Calculated properties

According to hybrid DFT (HSE06), nickel replacing gallium in zinc-blende gallium monoarsenide in F-43m, no. 216 (lowest-energy structure taken separately for each charge) (remark: a charge isn't stable at this strain) has a (0/-1) transition level above the valence band maximum under +2% biaxial (001) in-plane strain, for the lowest-energy orientation of -0.071 eV.